Computed values

## TaOS (No. 65)
CHGNet 0.3.0 (machine-learned potential) results
mean atomic volume: 15.4 Å³ per atom

## HfNb<sub>5</sub>C<sub>3</sub>N<sub>3</sub> (No. 8)
DFT-PBEsol results
ΔE<sub>f</sub>: -1.04 eV/atom

## ordered Zr<sub>0.25</sub>Ti<sub>0.75</sub>O<sub>2</sub> (No. 115)
DFT-r2SCAN results
remark: doubtful: it includes the strain energy of another functional's geometry
ΔE<sub>f</sub>: -3.43 eV/atom

## In<sub>2</sub>GaSb<sub>2</sub>Bi (No. 44), uniaxial strain ∥ [001]: -4.5%, transverse dimensions constant
DFT-PBEsol results
⟨d<sub>NN</sub>⟩: 2.728 Å
shortest Ga–neighbor distance in the first coordination shell: 2.664 Å
longest Ga–X distance (X = first-shell neighbor): 2.712 Å

## Zn2SSe (P3m1), -0.75% uniaxial strain along [11-20]
HSE06@PBE results
calculated band gap: 2.37 eV

## ordered Ga<sub>0.75</sub>Al<sub>0.25</sub>P<sub>0.75</sub>As<sub>0.25</sub> (No. 8), +3% isotropic strain within the (010) plane
GW (G0W0@PBE) results
calculated direct band gap: 1.928 eV

## LaLuTaNbO8 (P2), +1% biaxial strain in the (010) plane
DFT-PBEsol results
calculated direct band gap: 3.704 eV

## ordered Al<sub>0.5</sub>Ga<sub>0.5</sub>PS<sub>4</sub> (No. 5)
MACE-MPA-0+D3(BJ) (machine-learned potential) results
mean atomic volume: 21.3 Å³ per atom

## ZrPtGe (No. 216)
PET-OMat-S+D3(BJ) (machine-learned potential) results
Hill shear modulus: 61.77 GPa
isotropic Young's modulus in the Voigt–Reuss–Hill (VRH) scheme: 164.8 GPa
elastic stiffness c11: 227.0 GPa
elastic stiffness c12: 135.3 GPa
elastic stiffness c44: 75.42 GPa
Poisson's ratio from the Hill-averaged bulk and shear moduli: 0.334

## ordered Ta<sub>1.5</sub>Nb<sub>0.5</sub>O<sub>5</sub> (No. 38), -2.4% isotropic strain within the (001) plane
DFT-PBEsol results
remark: doubtful
directionally averaged hole effective mass (harmonic mean): 2.651 m_e

## InNaSe (No. 123)
DFT-PBE results
elastic stiffness c13: -2.30 GPa
elastic stiffness c33: 93.62 GPa
elastic stiffness c44: 3.58 GPa
Poisson's ratio from the Hill-averaged bulk and shear moduli: 0.275
longitudinal sound velocity v<sub>l</sub> (polycrystalline): 2.919 km s⁻¹
polycrystalline shear wave velocity: 1.625 km s⁻¹

## CSi<sub>9</sub> (No. 119)
MACE-MPA-0 (machine-learned potential) results
ΔE<sub>f</sub>: 0.15 eV/atom

## MgPbO<sub>3</sub> (No. 148), under 5 GPa
DFT-r2SCAN results
mean atomic volume: 11.8 Å³ per atom

## SrAl<sub>2</sub>TiO<sub>6</sub> (No. 121)
DFT-r2SCAN results
calculated band gap: 1.69 eV

## ordered W<sub>0.5</sub>Mo<sub>0.5</sub>Te<sub>2</sub>, nanosheet, ε<sub>biax</sub> = +1.2% in plane
DFT-PBEsol results
⟨d<sub>NN</sub>⟩: 2.710 Å
thickness between the outermost atoms: 3.579 Å
shortest W–neighbor distance in the first coordination shell: 2.712 Å
longest W–X distance (X = first-shell neighbor): 2.715 Å

## InPS2Te2 (C2), -2% biaxial strain in the (001) plane
HSE06@PBE results
calculated direct band gap: 1.030 eV